crystal & case & theory & remark & share of the conduction band edge on Nb [%] & spin splitting of the conduction band edge (minority minus majority) [eV] \\
\hline
Nb-substituted In2O3 (Ia-3, 6.25% of the In sublattice, dopant concentration 1.9×10²¹ cm⁻³) & periodic array of neutral dopants, site beside 6 O, at the undoped r2SCAN lattice, site symmetry 2, no spin-orbit coupling & LAK on r2SCAN geometries & not checked against measurements; another form is close in energy, and other methods may prefer it & 1.0 & 0.019 \\
InGaZnO4 (R3m) with Nb on 11.1% of the In sites (1.4×10²¹ cm⁻³) & crystal with Ga and Zn in separate layers, periodic array of neutral dopants, at the undoped r2SCAN lattice, site symmetry m, no spin-orbit coupling & LAK on r2SCAN geometries & not checked against measurements; another form is close in energy, and other methods may prefer it & 8.3 & 0.067 \\